With r2SCAN, we obtain for the (010) facet of Co3NiAlSi3 [Pm, #6] a surface energy γ of 2.07 J m-2. With r2SCAN, we obtain for the (10-13) facet of CaNi2 [P6/mmm, #191] (NSP calculation) a surface energy γ of 1.31 J m-2. Calculations on the (111) facet of LiBa2BrO6 [Fm-3m, #225] with r2SCAN (remark: may be polar) yield a surface energy γ of 0.79 J m-2. With r²SCAN+rVV10, we obtain for the (111) facet of In5SnBi3 [P-43m, #215] a surface energy γ of 0.49 J m-2.